{"formula": "ScGa3In2N6", "sg": "Pm", "xc": "DFT (PBEsol)", "average distance d_avg from Sc to the 6 nearest atoms [Å]": 2.222, "average distance d_avg from Ga to the 6 nearest atoms [Å]": 2.174}